At the GGA-PBEsol level, TiNb2Mo (space group Fm-3m, No. 225) (remark: without LO-TO splitting) shows a top optical phonon of 240 cm⁻¹.
According to GGA-PBEsol, W2IrRh5 (space group Amm2, No. 38) has a volume of 14 Å³ per atom.
At the HSE level, GaB4P4Sb (space group Imm2) shows an energy of formation of -0.2 eV per atom.
At the SevenNet-0 (machine-learned potential) level, Sr2AlBiO6 (space group I4/m, No. 87) (remark: without LO-TO splitting) shows a top optical phonon of 630 cm⁻¹.